{"compound": "TiNbSiGe", "space_group": "Pmmm", "method": "GGA-PBEsol", "average volume per atom [A^3/atom]": 15.5}
{"compound": "Cd₂BiCl", "space_group": "R3m", "method": "PET-OMat-S (machine-learned potential)", "lowest q = 0 optical phonon frequency ν_opt (minus sign if imaginary) [1/cm]": -35.80}
{"compound": "Mg₄TeO₇", "space_group": "F4̄3m", "method": "GGA-PBEsol", "calculated bandgap [eV]": 0.71}
{"compound": "Ag₃V₂CrO₆", "space_group": "C2/m", "method": "PBE+U", "ΔE_f [eV atom⁻¹]": -1.74}
{"compound": "MgCdSn₂O₆", "space_group": "R3", "system": "at 4 GPa", "method": "GGA-PBE", "relative volume variation [%]": -2.894}
{"compound": "Sn₃Ge₃N₈", "space_group": "R3̄m", "system": "+1.5% isotropic strain within the (0001) plane", "method": "SevenNet-0 (machine-learned potential)", "average volume per atom [A^3/atom]": 12.2}
{"compound": "B2 TaRu", "method": "PET-OMat-S (machine-learned potential)", "remark": "doubtful: the cell is unstable against strain in DFT", "C11 [GPa]": 218.1, "C12 [GPa]": 262.6, "C44 [GPa]": 59.55}
{"compound": "W3Mo5N8", "space_group": "Cm", "method": "PET-OMAD-S (machine-learned potential)", "average volume per atom [A^3/atom]": 9.9}
{"compound": "GaNbC₂", "space_group": "P6₃mc", "method": "GGA-PBEsol", "mass density [g/cm³]": 5.906, "average nearest-neighbor distance [Å]": 2.023, "length of lattice vector a [Å]": 3.437, "lattice constant c [Å]": 10.26, "⟨d_NN⟩ (Nb site, 4-fold coordination) [Å]": 2.042}
{"compound": "AlB5N6", "space_group": "Pm", "method": "vdW-DF-C09", "remark": "doubtful: it relaxed to a cell whose proportions differ from the given one's by over 8%", "average volume per atom [A^3/atom]": 8.6}
{"compound": "W3P", "space_group": "I-42m", "method": "GGA-PBE", "DOS within ~0.4 eV of E_F [states/eV per atom]": 0.598}
{"compound": "hafnium zirconate (HfZrO₄)", "space_group": "Pc", "method": "GGA-PBEsol", "remark": "without LO-TO splitting", "highest Γ-point phonon frequency [1/cm]": 719}